| formula | case | method | remark | intrinsic E_c from the steepest slope of the path (forward) [MV/cm] | backward intrinsic coercive field (maximum-slope estimate from the switching path) [MV/cm] |
|---|---|---|---|---|---|
| polar orthorhombic (Pca21) Hf0.5Zr0.5O2 with Y on 6.25% of the cation sites and compensating vacancies on 1.56% of the O sites | (001) film at -1% biaxial strain, one quasi-random Hf15Zr15Y2O63 cell, uniform polarization reversal through the tetragonal structure | PBEsol | the same calculation in r2SCAN+rVV10 missed its lab check; real films switch at far lower fields | 10.0 | 7.3 |
| wurtzite Al0.75Sc0.25N with compensating vacancies on 4.17% of the cation sites and compensating vacancies on 4.17% of the N sites | stress-free, one quasi-random Al34Sc12N46 cell, uniform polarization reversal through the layered hexagonal structure | LDA | the same calculation in r2SCAN+rVV10 missed its lab check; real films switch at far lower fields | 8.8 | 10.8 |
| ZrO2:Ga (Pca2₁, 12.5% cation-site substitution, 3.12% of O sites vacant for charge balance) | stress-free, single Zr28Ga4O62 special quasirandom structure, collective polarization reversal through the Pbcm intermediate with oxygen crossing the cation planes | PBEsol | the same calculation in r2SCAN+rVV10 missed its lab check; the polar phase is strongly distorted; includes an atom's hop to another site; real films switch at far lower fields | 15.6 | 12.9 |
| Ca-Si co-doped wurtzite GaN with 4.17% Ca and 4.17% Si on the cation sites | stress-free, one Ga44Ca2Si2N48 SQS, homogeneous ferroelectric reversal along the path through the layered-hexagonal nonpolar reference | r2SCAN | the same calculation in r2SCAN+rVV10 missed its lab check; real films switch at far lower fields | 42.0 | 42.5 |
| Gd-doped wurtzite AlN with Gd on 8.33% of cation sites | stress-free, one Al44Gd4N48 SQS, homogeneous ferroelectric reversal along the path through the layered-hexagonal nonpolar reference | r²SCAN+rVV10 | this method missed its lab check; real films switch at far lower fields | 29.9 | 29.8 |
| wurtzite Al0.75Sc0.25N alloyed with Mg at 2.08% of the metal sites and O at 2.08% of the non-metal sites | stress-free, one Al35Sc12MgN47O SQS, homogeneous ferroelectric reversal along the path through the layered-hexagonal nonpolar reference | r2SCAN | the same calculation in r2SCAN+rVV10 missed its lab check; real films switch at far lower fields | 18.0 | 17.7 |
| Ga-doped wurtzite Al0.75Sc0.25N with Ga on 8.33% of cation sites | ε = +3% (biaxial), (0001) film, Al32Sc12Ga4N48 SQS supercell, collective wurtzite-to-wurtzite inversion via the layered-hexagonal geometry | r²SCAN+rVV10 | this method missed its lab check; real films switch at far lower fields | 15.3 | 14.8 |
| ZrO2, polar orthorhombic phase (Pca21) | (111)-oriented layer strained biaxially by -3%, whole-crystal polarization flip in which oxygen goes through the planes of metal atoms, by way of Pbcm | LDA | the same calculation in r2SCAN+rVV10 missed its lab check; real films switch at far lower fields | 12.0 | 12.1 |
| polar o-Hf0.5Zr0.5O2 with 6.25% of the cations replaced by Te | zero external stress, one special quasi-random Hf15Zr15Te2O64 cell, domain-wall-free switching with interchange of the spacer and polar layers | r²SCAN+rVV10 | this method missed its lab check; another path to the same state is lower; real films switch at far lower fields | 16.4 | 15.4 |
| Y-doped wurtzite Al0.75Sc0.25N with Y on 16.7% of cation sites | stress-free, one Al28Sc12Y8N48 SQS, homogeneous ferroelectric reversal along the path through the layered-hexagonal nonpolar reference | r2SCAN | the same calculation in r2SCAN+rVV10 missed its lab check; real films switch at far lower fields | 15.4 | 16.7 |
| Pca2_1 Hf0.5Zr0.5O2:(Gd,Ce) with 6.25% Gd and 3.12% Ce on the cation sublattice and 1.56% charge-compensating V_O on the O sublattice | zero stress, one Zr15Hf14Gd2CeO63 SQS supercell, coherent switching path through the t-phase | LDA | the same calculation in r2SCAN+rVV10 missed its lab check; real films switch at far lower fields | 8.9 | 4.8 |
| vacancy-compensated 12.5 cation% La-doped ZrO2 in the polar Pca21 structure (3.12% of O sites vacant, layer-by-layer dopant filling of adjoining cation planes stacked along a) | crossing pathway (O through the cation planes, via Pbcm), uniform ferroelectric switching in a Zr28La4O62 supercell at zero stress | r2SCAN | the same calculation in r2SCAN+rVV10 missed its lab check; a more distorted form of the stress-free polar phase is lower; includes an atom's hop to another site; real films switch at far lower fields | 18.0 | 13.8 |
| HfO2:Ba (Pca2₁, 3.12% cation-site substitution, 1.56% of O sites vacant for charge balance) | stress-free, single Hf31BaO63 special quasirandom structure, collective polarization reversal through the Pbcm intermediate with oxygen crossing the cation planes | PBEsol | the same calculation in r2SCAN+rVV10 missed its lab check; real films switch at far lower fields | 20.1 | 18.7 |
| Ca-Ta co-doped wurtzite GaN with 25% Ca and 12.5% Ta on the cation sites | stress-free, one Ga30Ca12Ta6N48 SQS, homogeneous ferroelectric reversal along the path through the layered-hexagonal nonpolar reference | r²SCAN+rVV10 | this method missed its lab check; real films switch at far lower fields | 21.2 | 21.5 |
| Hf0.5Zr0.5O2:Ga (Pca2₁, 6.25% cation-site substitution, 1.56% of O sites vacant for charge balance) | (111) thin film, in-plane biaxial strain 0%, one Hf15Zr15Ga2O63 quasirandom supercell, homogeneous ferroelectric switching along the polar/spacer layer-exchange path | r²SCAN+rVV10 | this method missed its lab check; real films switch at far lower fields | 8.5 | 6.9 |
| HfO2, polar orthorhombic phase (Pca21) | (001)-oriented layer strained biaxially by -2%, whole-crystal polarization flip in which oxygen goes through the planes of metal atoms, by way of Pbcm | r2SCAN | the same calculation in r2SCAN+rVV10 missed its lab check; real films switch at far lower fields | 18.5 | 18.6 |
| w-GaN with 18.8% Hf and 6.25% compensating vacancies on the cation sublattice | stress-free, one Ga36Hf9N48 SQS, homogeneous ferroelectric reversal along the path through the layered-hexagonal nonpolar reference | r2SCAN | the same calculation in r2SCAN+rVV10 missed its lab check; real films switch at far lower fields | 26.3 | 28.8 |
| wurtzite Al0.67Sc0.33N with Mg on 2.08% of the cation sites and O on 2.08% of the anion sites | stress-free, one quasi-random Al31Sc16MgN47O cell, uniform polarization reversal through the layered hexagonal structure | LDA | the same calculation in r2SCAN+rVV10 missed its lab check; real films switch at far lower fields | 7.7 | 7.5 |
| Zn-Ti co-doped wurtzite GaN with 16.7% Zn and 16.7% Ti on the cation sites | stress-free, one Ga32Zn8Ti8N48 SQS, homogeneous ferroelectric reversal along the path through the layered-hexagonal nonpolar reference | PBEsol | the same calculation in r2SCAN+rVV10 missed its lab check; real films switch at far lower fields | 26.3 | 27.1 |
| Lu/Ta co-substituted Pca2₁ HfO2 (Lu on 3.12% of cation sites, Ta on 3.12% of cation sites) | zero stress, one Hf30LuTaO64 SQS supercell, coherent switching path through the t-phase | r²SCAN+rVV10 | this method missed its lab check; real films switch at far lower fields | 18.5 | 19.5 |
| polar o-Hf0.5Zr0.5O2 with 6.25% of the cations replaced by Ge | film orientation (111), biaxial strain +1%, one Hf15Zr15Ge2O64 SQS, switching path: uniform, via Pbcm, oxygen through the cation planes | r2SCAN | the same calculation in r2SCAN+rVV10 missed its lab check; real films switch at far lower fields | 18.6 | 20.3 |
| wurtzite GaN with Ge on 18.8% of the cation sites and compensating vacancies on 6.25% of the cation sites | stress-free, one quasi-random Ga36Ge9N48 cell, uniform polarization reversal through the layered hexagonal structure | r2SCAN | the same calculation in r2SCAN+rVV10 missed its lab check; real films switch at far lower fields | 38.2 | 38.5 |
| HfO2:Ba (Pca2₁, 3.12% cation-site substitution, 1.56% of O sites vacant for charge balance) | film orientation (111), biaxial strain +1%, one Hf31BaO63 SQS, switching path: uniform, via Pbcm, oxygen through the cation planes | PBEsol | the same calculation in r2SCAN+rVV10 missed its lab check; real films switch at far lower fields | 20.0 | 18.0 |
| Y-doped wurtzite GaN with Y on 16.7% of cation sites | ε = -1% (biaxial), (0001) film, Ga40Y8N48 SQS supercell, collective wurtzite-to-wurtzite inversion via the layered-hexagonal geometry | LDA | the same calculation in r2SCAN+rVV10 missed its lab check; real films switch at far lower fields | 40.4 | 40.3 |
| Y-doped wurtzite GaN with Y on 16.7% of cation sites | stress-free, one Ga40Y8N48 SQS, homogeneous ferroelectric reversal along the path through the layered-hexagonal nonpolar reference | r²SCAN+rVV10 | this method missed its lab check; real films switch at far lower fields | 30.8 | 30.8 |
| w-GaN with 6.25% Hf and 2.08% compensating vacancies on the cation sublattice | stress-free, one Ga44Hf3N48 SQS, homogeneous ferroelectric reversal along the path through the layered-hexagonal nonpolar reference | PBEsol | the same calculation in r2SCAN+rVV10 missed its lab check; real films switch at far lower fields | 30.6 | 30.6 |
| ZrO2:Gd (Pca2₁, 6.25% cation-site substitution, 1.56% of O sites vacant for charge balance) | (111) thin film, in-plane biaxial strain -1%, one Zr30Gd2O63 quasirandom supercell, homogeneous ferroelectric switching along the polar/spacer layer-exchange path | PBEsol | the same calculation in r2SCAN+rVV10 missed its lab check; real films switch at far lower fields | 5.2 | 4.2 |
| Lu-doped wurtzite AlN with Lu on 33.3% of cation sites | ε = +2% (biaxial), (0001) film, Al32Lu16N48 SQS supercell, collective wurtzite-to-wurtzite inversion via the layered-hexagonal geometry | r2SCAN | the same calculation in r2SCAN+rVV10 missed its lab check; real films switch at far lower fields | 20.8 | 20.8 |
| Hf0.5Zr0.5O2:Fe (Pca2₁, 6.25% cation-site substitution, 1.56% of O sites vacant for charge balance) | stress-free, single Hf15Zr15Fe2O63 special quasirandom structure, collective polarization reversal through the Pbcm intermediate with oxygen crossing the cation planes | r²SCAN+rVV10 | this method missed its lab check; real films switch at far lower fields | 14.2 | 14.2 |
| B-doped wurtzite Al0.75Sc0.25N with B on 8.33% of cation sites | ε = -1% (biaxial), (0001) film, Al32Sc12B4N48 SQS supercell, collective wurtzite-to-wurtzite inversion via the layered-hexagonal geometry | PBEsol | the same calculation in r2SCAN+rVV10 missed its lab check; real films switch at far lower fields | 21.6 | 21.5 |
| polar o-Hf0.5Zr0.5O2 with 6.25% of the cations replaced by Ce | (111) thin film, in-plane biaxial strain 0%, one Hf15Zr15Ce2O64 quasirandom supercell, homogeneous ferroelectric switching along the polar/spacer layer-exchange path | LDA | the same calculation in r2SCAN+rVV10 missed its lab check; real films switch at far lower fields | 12.0 | 11.9 |
| polar o-Hf0.5Zr0.5O2 with 3.12% of the cations replaced by Te | zero external stress, one special quasi-random Zr16Hf15TeO64 cell, domain-wall-free switching with interchange of the spacer and polar layers | r2SCAN | the same calculation in r2SCAN+rVV10 missed its lab check; another path to the same state is lower; real films switch at far lower fields | 13.0 | 13.1 |